Formula; Symmetry; System; Functional; Remark; Result
clean (001) face of TiSi₂ in the C54 structure; -; "F atom (bonded to C; one of 3 alike) of intact adsorbed CF3COOH, areal coverage of 0.64 per square nanometer"; r²SCAN on r²SCAN+rVV10 geometries; "the thin slab distorts; the surface is metastable, as it has a lower form"; "Bader charge of F (ground state) -0.67 e; Bader charge of F (with the core hole, counting its charge) 0.04 e; adsorbate's gain of Bader electrons with the core hole (which overstates the charge transfer) 0.32; range of the initial-state F 1s shifts over the like atoms (highest less lowest) 0.12 eV"
gas-phase dissociative electron attachment e⁻ + HfPhCl3 → HfPhCl2⁻ + Cl; -; -; B2GP-PLYP-D3(BJ)//ωB97X-D3(BJ); not checked against measurements; thermochemical threshold energy at 0 K 4.36 eV
amorphous SiO2 with 4.1 OH per nm²; -; "reaction O-H* + MoO2Cl2 → O-MoO2Cl* + HCl at a full inhibitor layer of 1,2,4-triazole (bound by triazole + OH* → C2H2N3* + H2O; 3.4 per nm²), less one molecule per cell,, 1.45 nm² cell, gas at 10 Pa"; transition-state theory on HSE06-D3(BJ)//r²SCAN+rVV10; "not checked against measurements; one patch of a glass that a learned potential made; the slab has a lower form; with estimated vibrations"; "Arrhenius activation energy of the reaction from the adsorbed state (400 °C) 0.92 eV; log10 of the rate constant of the reaction from the adsorbed state in s⁻¹ (400 °C) 6.4; log10 of the reaction probability per collision (400 °C) -3.1"
fluorinated w-ZnO(101̄0) (11.9 F/nm²); -; ligand transfer F* + Si(CH3)3(NMe2) → NMe2* + SiF(CH3)3, which hands NMe2 to a top Zn atom (originally bonded to 4 F and 1 O), 1.34 nm² surface cell; RPBE//r²SCAN+rVV10; "r2SCAN+rVV10 missed its lab check on barriers; a higher saddle may lie on the way; a spin crossing wasn't calculated; the barrier may be largely the molecule's release from another site; the path was followed in a higher electronic state; the surface is metastable, as it has a lower form"; "activation barrier (from the adsorbed state) 1.96 eV; transition-state energy (relative to the separated reactants) 1.53 eV"
SiH₄ adsorbed on the clean m-ZrO₂(1̄11) surface; -; associative (non-dissociative) adsorption at 0.75 nm⁻²; r²SCAN+rVV10; at best metastable, as a reacted form is lower in r2SCAN+rVV10; "net Bader charge on the adsorbate 0.17 e; vacuum level shift on adsorption 0.33 eV"
InP; F4̄3m; uniaxial tension along [100] superimposed on a constant hydrostatic pressure of 8 GPa, other stress components relaxed, stress and strain relative to the hydrostatic state; DFT (r2SCAN); past the first instability in r2SCAN; "true tensile stress (at 33.8% tensile strain) 23.9 GPa; true tensile stress (at 35% tensile strain) 23.1 GPa"
P42/nmc-phase Hf₀.₅Zr₀.₅O₂ with 6.25% La and 6.25% Sc cation substitution, compensated by vacancies on 3.12% of the O sites; -; fully relaxed Hf₁₄Zr₁₄La₂Sc₂O₆₂ supercell, one special quasi-random structure; HSE06 on r²SCAN+rVV10 geometries; not checked against measurements; calculated band gap (counting any defect levels) 5.54 eV
N-on-Se substitutional defect in suspended monolayer 2H-WSe₂ subjected to 2% equibiaxial tension; -; -; hybrid DFT (HSE06); such sites, shapes and spins missed their lab check; "net spin moment (charge -1) 0.0 μB; distance from the N atom to its nearest neighbour, W (charge -1) 2.01 Å; Bader charge of the N atom (charge -1) -1.34 e"